Crystal, Symmetry, Case, Theory, Remark, Defect formation energy [eV]
CoAl5, P2/m, "neutral Al vacancy (V_Al) (next to 8 Al and 4 Co), 36-atom supercell, Al-rich conditions", r²SCAN, doubtful: it includes the strain energy of another functional's geometry, 0.93
Mg4GeSiO8, P3m1, "neutral Mg vacancy (V_Mg) (site 2 of 2), 28 atoms per supercell, pure elements as reference", PBEsol, -, 10.36
Pb2ZrTiO6, Imm2, "neutral Ti-on-Zr antisite, 40-atom cell, from the pure elements", MACE-MPA-0 (machine-learned potential), -, 0.60
SnGeSSe3, P3m1, "neutral Se vacancy (V_Se) (site 3 of 3), 24 atoms per supercell, pure elements as reference", PET-MAD-S 1.6+D3(BJ) (machine-learned potential), -, 0.92
3C-GaP, -, "neutral antisite Ga on the P sublattice (Ga_P), 32-atom supercell, P-rich conditions", r2SCAN+D3(BJ), doubtful: it includes the strain energy of another functional's geometry, 4.10
TiHfCN, I-4m2, "neutral N vacancy (V_N) (next to 4 Hf and 2 Ti), 32 atoms per supercell, pure elements as reference", SCAN, doubtful: it includes the strain energy of another functional's geometry, 3.90
W2SSe3, P3m1, "neutral Se-on-W antisite (next to 3 S and 3 Se), 24-atom cell, from the pure elements", SevenNet-l3i5 (machine-learned potential), doubtful: it includes the strain energy of another functional's geometry, 4.63
TiNbCo4, F-43m, "neutral antisite Ti on the Nb sublattice (Ti_Nb), 24 atoms per supercell, pure elements as reference", MACE-MPA-0 (machine-learned potential), -, -0.43
ScCo2, Fd-3m, "neutral Co vacancy, 24-atom cell, Co-rich", PBE, -, 1.95
BaSrMn2O6, P63/mmc, "neutral Ba vacancy (V_Ba), 40 atoms per supercell, pure elements as reference", AM05, not the ground state; doubtful: it includes the strain energy of another functional's geometry, 7.85
ZnAl2O4 spinel, Fd-3m, "neutral Zn vacancy, 28-atom cell, from the pure elements", PBEsol+D3(BJ), doubtful: it includes the strain energy of another functional's geometry, 7.13
Cd5SeTe4, Cm, "neutral Te vacancy (V_Te) (site 3 of 4), 30 atoms per supercell, pure elements as reference", r²SCAN, -, 2.89
HfZrSi2O8, I-4, "neutral Si vacancy (site 2 of 2), 24-atom cell, from the pure elements", PBEsol, -, 14.25
Hf3S4Se2, -, "neutral antisite Se on the S sublattice (Se_S) (site 2 of 4) in a sheet, 27 atoms per supercell, pure elements as reference", PBE, -, 0.37
Al2PAs, P3m1, "neutral Al vacancy (next to 3 As and 1 P), 36-atom cell, from the pure elements", PBE, -, 4.02
Li16TaNbP8O, R3, "neutral Li vacancy (V_Li) (site 3 of 8), 27 atoms per supercell, pure elements as reference", PBE, doubtful: it includes the strain energy of another functional's geometry, 2.15
Al4Hf3C6, R-3m, "neutral antisite Al on the Hf sublattice (Al_Hf) (site 2 of 2), 52 atoms per supercell, pure elements as reference", MACE-MPA-0 (machine-learned potential), -, 3.65
PbCdSnTe3, P3m1, "neutral Pb self-interstitial (Pb_i), 24 atoms per supercell, pure elements as reference", rev-vdW-DF2, doubtful: it includes the strain energy of another functional's geometry, 1.28
GaAlNAs, R3m, "neutral antisite As on the N sublattice (As_N), 28 atoms per supercell, pure elements as reference", LDA, doubtful: it includes the strain energy of another functional's geometry, 0.02
InGaAl2O6, R3, "neutral In vacancy (V_In), 40 atoms per supercell, pure elements as reference", PET-OMat-S (machine-learned potential), -, 7.30
Al2Cu, P-3m1, "neutral Al vacancy (V_Al), 27-atom supercell, Cu-rich conditions", MACE-MPA-0 (machine-learned potential), -, 0.58
CuO, P42/mmc, "neutral O vacancy (V_O), 32-atom supercell, O-rich conditions", PBEsol, -, 2.07
Pd2SbHg, Fm-3m, "neutral Sb vacancy (V_Sb), 32 atoms per supercell, pure elements as reference", r²SCAN, doubtful: it includes the strain energy of another functional's geometry, 0.25
Ba2TiSnO6, Amm2, "neutral Sn vacancy (V_Sn), 40 atoms per supercell, pure elements as reference", LDA, doubtful: it includes the strain energy of another functional's geometry, 11.14